Computed values

| compound | system | functional | remark | result |
|---|---|---|---|---|
| α-cristobalite SiO2(101) with 4.9 single silanols per nm² | reaction O-MoCl4* + Si2H6 → O-MoHCl3* + SiH2(SiH3)Cl (ligand swap with a co-reactant; following O-H* + MoCl5 → O-MoCl4* + HCl; the grafted Mo is bonded to one O of the surface), 1.63 nm² cell | transition-state theory on r²SCAN+rVV10 | not checked against measurements | log k (base 10, s⁻¹) referenced to the adsorbed state, T = 300 °C 5.5; log k (base 10, s⁻¹) referenced to the adsorbed state, T = 400 °C 6.3 |
| chlorine-terminated Si(001)-2×1 surface, in-plane strain −1.5% (positive = tensile) | reaction Sn (second layer) + Si (top layer) → Sn (top layer) + Si (second layer) (direct exchange between the top two layers; the two bonded atoms swap places directly, with no adatom or vacancy to help), slab model with a 2.29 nm² lateral cell | transition-state theory on r²SCAN+rVV10 | not checked against measurements | log10 of k in 1/s for the activated step at a temperature of 400 °C -6.5; log10 of k in 1/s for the activated step at a temperature of 600 °C -1.7; log10 of k in 1/s for the activated step at a temperature of 800 °C 1.3; log10 of k in 1/s for the activated step at a temperature of 1000 °C 3.3 |
| Ge(111), with one H on each top Ge atom | etch step (*Ge)3GeF + HF(g) + H2O(g) → (*Ge)2GeF2 + *GeH + H2O(g) (HF breaking the Ge-Ge back bond, with H2O as the proton's relay), 1.25 nm² cell | transition-state theory on RPBE//r²SCAN+rVV10 | r2SCAN+rVV10 missed its lab check on barriers | decadic logarithm of the barrier-crossing rate constant in s⁻¹ from the adsorbed state at 25 °C -30.4; decadic logarithm of the barrier-crossing rate constant in s⁻¹ from the adsorbed state at 250 °C -12.6; decadic logarithm of the barrier-crossing rate constant in s⁻¹ from the adsorbed state at 600 °C -3.0 |
| HfF4(100) with one added HfF4 unit | ligand transfer F* + AlCl(CH3)2 → Cl* + AlF(CH3)2, which hands Cl to the added Hf atom (originally bonded to 6 F), 1.52 nm² cell | transition-state theory on ωB97M-V//r²SCAN+rVV10 | r2SCAN+rVV10 missed its lab check on barriers; a barrierless path may exist; a higher saddle may lie on the way; a lower path may exist; the products lie above the transition state | common logarithm of the elementary-step rate constant in s⁻¹ at 150 °C, referenced to the adsorbed state 8.8; common logarithm of the elementary-step rate constant in s⁻¹ at 250 °C, referenced to the adsorbed state 9.6; common logarithm of the elementary-step rate constant in s⁻¹ at 350 °C, referenced to the adsorbed state 10.0 |
| Si(111) capped by a monolayer of H, one on each topmost Si | etch step (*Si)3SiF + HF(g) + H2O(g) → (*Si)2SiF2 + *SiH + H2O(g) (HF breaking the Si-Si back bond, with H2O as the proton's relay), periodic surface cell, 1.15 nm² in area | transition-state theory on r²SCAN+rVV10 | this method missed its lab check on barriers; a lower path may exist; other bonds change too | common logarithm of the elementary-step rate constant in s⁻¹ at 25 °C, referenced to the adsorbed state -17.6; common logarithm of the elementary-step rate constant in s⁻¹ at 250 °C, referenced to the adsorbed state -5.3; common logarithm of the elementary-step rate constant in s⁻¹ at 600 °C, referenced to the adsorbed state 1.2 |
| hydroxylated rutile-SnO$_2$(110) carrying 4.7 terminal OH nm⁻² and 4.7 bridging OH nm⁻² | reaction OH* + CF3COOH → O2CCF3* + H2O (surface group's replacement), slab model with a 1.29 nm² lateral cell | transition-state theory on r²SCAN+rVV10 | not checked against measurements; sensitive to the slab's thickness | log k (base 10, s⁻¹) referenced to the adsorbed state, T = 300 °C 4.3; log k (base 10, s⁻¹) referenced to the adsorbed state, T = 400 °C 5.5 |
| Si(001)-(2×1), bare except at the reaction site | reaction CH3* + H* → CH4(g) (recombinative desorption) at neighbouring atoms of two dimers in one row (Si-CH3 and Ge-H), slab model with a 2.36 nm² lateral cell | transition-state theory on r²SCAN+rVV10 | this method missed its lab check on barriers | log10 of k in 1/s for the activated step at a temperature of 400 °C -5.8; log10 of k in 1/s for the activated step at a temperature of 600 °C -1.5; log10 of k in 1/s for the activated step at a temperature of 800 °C 1.3; log10 of k in 1/s for the activated step at a temperature of 1000 °C 3.1 |
| clean Si(001)-2×1 with one P atom at the nearest top-layer site of the same type, not bonded to the site | reaction Si2H6(g) → Si2H5* + H* (dissociative adsorption) at the two atoms of one dimer (bare Si and bare Si), slab model with a 2.36 nm² lateral cell | transition-state theory on rev-vdW-DF2//r²SCAN+rVV10 | r2SCAN+rVV10 missed its lab check on barriers | log k (base 10, s⁻¹) referenced to the adsorbed state, T = 800 °C 10.2; log k (base 10, s⁻¹) referenced to the adsorbed state, T = 1000 °C 10.4 |
| bare AlN(11-20) surface | reaction In (adatom) + Al (top layer) → In (top layer) + Al (adatom) (an adatom's exchange into the top layer), slab model with a 1.07 nm² lateral cell | transition-state theory on HSE06-D3(BJ)//r²SCAN+rVV10 | not checked against measurements | log10 k$_{int}$ (k$_{int}$ in s⁻¹, from an intermediate) at 1100 °C 0.5; log10 k$_{int}$ (k$_{int}$ in s⁻¹, from an intermediate) at 1350 °C 2.4; log10 k$_{int}$ (k$_{int}$ in s⁻¹, from an intermediate) at 1600 °C 3.8 |
| NiAl(110) with 6.5 Cl per nm² on its terrace | etch step *NiCl + *Cl → NiCl2(g) (the Ni is an adatom, and takes Cl from the terrace), periodic surface cell, 0.92 nm² in area | transition-state theory on r²SCAN+rVV10 | not checked against measurements; the products lie above the transition state | log10 of the rate constant of the barrier-crossing step at 25 °C, with k in s⁻¹ 8.8; log10 of the rate constant of the barrier-crossing step at 250 °C, with k in s⁻¹ 10.4; log10 of the rate constant of the barrier-crossing step at 600 °C, with k in s⁻¹ 11.3 |
| bare W(110) surface | reaction Cl* + H* → HCl (ligand's removal by adsorbed hydrogen; following HCl → Cl* + H*), slab model with a 1.13 nm² lateral cell | transition-state theory on rev-vdW-DF2//r²SCAN+rVV10 | not checked against measurements; the products lie above the transition state | log10 of k in 1/s for the activated step at a temperature of 100 °C -17.2; log10 of k in 1/s for the activated step at a temperature of 200 °C -10.4; log10 of k in 1/s for the activated step at a temperature of 300 °C -6.0; log10 of k in 1/s for the activated step at a temperature of 400 °C -2.8 |
| hydroxylated hexagonal La2O3(0001), with 10.0 OH per nm² | reaction O-HfCl3* + H2O → O-HfCl2(OH)* + HCl (co-reactant's ligand exchange; following O-H* + HfCl4 → O-HfCl3* + HCl; the grafted Hf is bonded to one O and two OH of the surface), 1.20 nm² cell | transition-state theory on HSE06-D3(BJ)//r²SCAN+rVV10 | r2SCAN+rVV10 missed its lab check on barriers; a higher saddle may lie on the way; a lower path may exist; the barrier may be largely the molecule's release from another site | log k (base 10, s⁻¹) referenced to the adsorbed state, T = 400 °C -0.1 |